First-principles data

We ran r²SCAN on TaW5Mo (space group Fmm2) and found that its formation energy per atom is 0.0 eV/atom.

When the (100) surface of CdGeO3 perovskite (space group Pnma) (10.6 Å film) is calculated with HSE06 (remark: doubtful: the cells may differ in a second way, such as a distortion that only some of them made, so their differences needn't come from the stated change), the specific surface energy is 0.8 J/m².

When a neutral zinc vacancy (site 3 of 4) in Mg₃Zn₄S₂Se₅ (space group R3m) (supercell size: 42 atoms, reference: pure elements) is calculated with r2SCAN+D3(BJ) (remark: doubtful: it includes the strain energy of another functional's geometry), the energy of formation is 4.1 eV.

We ran GGA-PBEsol on cadmium at the gallium position in intermetallic Mg₄RhGa (space group I4/mcm) (1 out of 4) and found that its DOS within ~0.4 eV of E_F is 0.399 states/eV per atom.

We ran HSE06 on Y₃Fe₄Si₄ (yttrium iron silicide) (space group I4̄2m) and found that its DOS within ~0.4 eV of E_F is 0.550 states/eV per atom.

We ran rev-vdW-DF2 on AlInSi₂S₆ (space group P312) and found that its hole effective mass (harmonic mean over directions) is 1.613 m_e, its Hill shear modulus is 20.76 GPa, its polycrystalline Young's modulus (Hill) is 52.67 GPa, its highest Γ-point phonon frequency of the simulation cell is 583.5 cm⁻¹, its formation energy referenced to the P3̄1m phases of InSiS₃ and AlSiS₃ is 8.281 meV/atom and its isotropic Poisson ratio (VRH) is 0.269.

We ran r²SCAN on HfTi₂Ni₂Si₃ (hafnium titanium nickel silicide) (space group Pm) and found that its DOS within ~0.4 eV of E_F is 0.779 states/eV per atom.

When intermetallic Au₄Ag₃ (space group Immm) is calculated with PET-OMAD-S (machine-learned potential), the lowest zone-center optical phonon frequency (negative if imaginary) is 38.80 cm⁻¹.

When Zn substituting for Sn (6-fold site) in Ir2PdSn4 (space group R-3m) (1 in 16) is calculated with optB88-vdW (remark: doubtful: it includes the strain energy of another functional's geometry), the ΔE_sub is 0.5 eV.

When a (001) film of Na2TiO3 (about 8 Å thick, with K for the outermost Na) is calculated with MGGAC, the calculated smallest direct gap is 4.095 eV.

We ran r2SCAN+SOC on a neutral platinum vacancy (site 1 of 5) in intermetallic WPt₁₄Pd (space group P4/mmm) (supercell size: 32 atoms, reference: pure elements) (remark: doubtful: it includes the strain energy of another functional's geometry) and found that its energy of formation is 0.8 eV.

We ran WC on Cu2AgAsS4 (space group C2) (remark: doubtful: it includes the strain energy of another functional's geometry) and found that its formation energy referenced to the I4̄2m phases of Cu₃AsS₄ and Ag₃AsS₄ is 16.08 meV/atom.

We ran r²SCAN on a (110) thin film of intermetallic PtPdCu₂ (thickness ≈ 8 Å) and found that its DOS within ~0.2 eV of E_F is 1.355 states/eV per atom.

When HfRuSb (hafnium ruthenium antimonide) (space group F4̄3m) is calculated with r2SCAN+SOC, the formation energy per atom is -0.6 eV/atom.

We ran GGA-PBEsol on CsPbInBr₆ (cesium lead indium bromide) (space group P312) and found that its CBM effective mass is 0.95 m_e.

When the (101̄1) facet of RuIr₂Si₂ (ruthenium iridium silicide) (space group P3̄m1) (slab thickness = 11.4 Å) is calculated with vdW-DF-C09, the E_vac − E_F is 4.8 eV.

When niobium at the hafnium position in intermetallic Hf₂MnCo₃ (space group P6₃/mmc) (1 out of 12) is calculated with r²SCAN (remark: not the ground state), the a-axis length is 4.976 Å, the c is 7.830 Å, the ⟨d⟩ from the doped site to its 16 NNs is 2.897 Å and the change in cell volume per atom is -0.388 %.

We ran WC on the (010) surface of Li2TiO3 (space group C2/c) (12.8 Å film) and found that its EA is 4.4 eV.

When BaYF₅ (barium yttrium fluoride) (space group Immm) is calculated with HSE06, the calculated band gap is 8.3 eV.

We ran EAM (force field) on intermetallic MoNi₈ (space group I4/mmm) and found that its lowest zone-center optical phonon frequency (negative if imaginary) is 157.2 cm⁻¹.

When a 2D sheet of ZrS₂ (zirconium sulfide) is calculated with HSE06, the EA is 5.1 eV.

When gallium at the niobium position (7-fold site) in Nb₅Se₄ (niobium selenide) (space group I4/m) (1 out of 15) is calculated with HSE06, the ΔE_sub is 2.1 eV.

When a (010) thin film of intermetallic TiRh₂ (about 12 Å thick, with tantalum in place of the outermost titanium) is calculated with GGA-PBEsol, the E_vac − E_F is 5.0 eV.

We ran GGA-PBEsol on La₄NP₂Bi (space group Cmcm) and found that its atomic volume is 28 Å³ per atom.